Simulation summary

## A-type lanthana, H$_\text{i}$–O$_\text{i}$ pair, charge +1, at a 6-fold site of O, C1 symmetry, local vibrational mode: the 3rd highest of 4, mainly a stretch of O-O
PBEsol at r2SCAN's lattice results
remark: its lab check passed, but had no case like this
harmonic wavenumber: 885 cm^-1

## α-cristobalite SiO2(101) with 4.9 single silanols per nm², band of the symmetric C-H stretch of CH3 bonded to N (one mode per cell) at the reacting site after the step O-HfCl3* + MeNH2 → O-HfCl2(NHMe)* + HCl (earlier: HfCl4 binds at O-H and loses Cl as HCl), 1.6 nm² cell
DFT-PBEsol results
remark: such values missed their lab check in r2SCAN+rVV10; another conformer than in r2SCAN+rVV10; the product may have lower forms
harmonic wavenumber: 2938 cm^-1

## cubic yttria (Ia$\bar{3}$), N$_\text{O}$–Va$_\text{Y}$ pair, charge -3, C1 symmetry, further mode above the host's phonon bands: the highest of 2, largest on an O with 3 Y as neighbours
DFT-r2SCAN results
harmonic wavenumber: 651 cm^-1

## hydroxyl-terminated α-Al$_2$O$_3$(0001) (15.3 μ-OH/nm²), band of the bend of OH bonded to two Al (mixed with the bend of OH bonded to two Al and Hf; the 3rd highest in wavenumber of 3 such; one mode per cell) at the reacting site before the step O-H* + (O)2HfCl2* → (O)3HfCl* + HCl (earlier: HfCl4 binds at O-H and loses Cl as HCl, then the grafted group loses Cl as HCl to another O-H), 1.4 nm² cell
r2SCAN+rVV10 results
remark: such values missed their lab check in r2SCAN+rVV10
harmonic wavenumber: 833 cm^-1
harmonic wavenumber ν̃ of the deuterated analogue (D instead of H): 626 cm^-1

## adsorbate-free Ir(111), gain peak (mostly the symmetric C-H stretch of CH3 bonded to Ga) in the infrared difference spectrum (after less before, reacting groups only, field normal to the surface, 20 cm-1 line width) of the step GaMe3 → GaMe2* + Me*, 1.0 nm² cell
r2SCAN+rVV10 results
remark: such values missed their lab check in r2SCAN+rVV10; the product may have lower forms
harmonic wavenumber: 3005 cm^-1

## monoclinic gallium(III) oxide, Mg$_\text{Ga}$–N$_\text{O}$ pair, charge +3, at a 6-fold site of Ga and a 3-fold site of O, C1 symmetry, local vibrational mode: the 2nd highest of 2, an asymmetric O-N-O stretch
RPBE at r2SCAN's lattice results
remark: its lab check passed, but had no case like this
harmonic wavenumber: 936 cm^-1

## hydroxylated ($\bar{1}$11)-oriented monoclinic HfO$_2$ surface with 2.3 × 10¹⁴ terminal and 2.3 × 10¹⁴ bridging OH per cm², band of the O-H stretch of OH bonded to Hf (one mode per cell) at the reacting site before the step O-H* + SiCl4 → O-SiCl3* + HCl, 1.3 nm² cell
rev-vdW-DF2 results
remark: such values missed their lab check in r2SCAN+rVV10
harmonic wavenumber: 3684 cm^-1

## adsorbate-free Rh(111), band of the antisymmetric N-C stretch of CH3 bonded to N (mixed with the rock of CH3 bonded to N; the lower in wavenumber of 2 such; one mode per cell) at the reacting site after the step SiMe3(NMe2) → SiMe3* + NMe2*, 1.0 nm² cell
rev-vdW-DF2 results
remark: such values missed their lab check in r2SCAN+rVV10; the product may have lower forms
harmonic wavenumber: 989 cm^-1

## hydrogen-terminated silicon (100)-(2×1) with one hydrogen atom at each end of every dimer, band of the Mo-Cl stretch of Cl bonded to Mo (one mode per cell) at the reacting site after the step Si-H* + MoOCl4 → Si-MoOCl3* + HCl, 1.2 nm² cell
r2SCAN+rVV10 results
remark: the product may have lower forms
harmonic wavenumber: 395 cm^-1
harmonic wavenumber ν̃ of the deuterated analogue (D instead of H): 394 cm^-1

## hydroxylated ($\bar{1}$11) face of monoclinic-phase ZrO$_2$ with bridge-bonded OH at an areal density of 4.5 nm⁻², band of the Hf-O stretch of O bonded to Hf and three Zr (mixed with the Zr-O stretch of O bonded to Hf and three Zr; Zr-O stretch of O bonded to Hf and Zr; one mode per cell) at the reacting site before the step O-H* + O-HfCl3* → (O)2HfCl2* + HCl (earlier: HfCl4 binds at O-H and loses Cl as HCl), 1.3 nm² cell
r2SCAN+rVV10 results
remark: such values missed their lab check in r2SCAN+rVV10; less sure, as it couples to atoms that were held
harmonic wavenumber: 530 cm^-1
harmonic wavenumber ν̃ of the deuterated analogue (D instead of H): 533 cm^-1

## adsorbate-free Mo(110), band of the antisymmetric deformation of CH3 bonded to O (2 modes per cell) at the reacting site before the step OMe* + H* → MeOH (earlier: MeOH dissociates at a bond to H), 1.1 nm² cell
r2SCAN+rVV10 results
remark: such values missed their lab check in r2SCAN+rVV10
intensity-weighted average harmonic wavenumber: 1467 cm^-1
harmonic wavenumber ν̃ of the deuterated analogue (D instead of H): 1059 cm^-1

## aluminum arsenide, O$_\text{As}$–O$_\text{As}$ pair, charge +2, C2v symmetry, local vibrational mode: the 2nd highest of 10 found about its light atoms, shared by the defect's O and O
HSE06 at r2SCAN's lattice results
remark: further local modes may be missing
harmonic frequency calculated in the 64-atom host supercell with one k-point: 475 cm^-1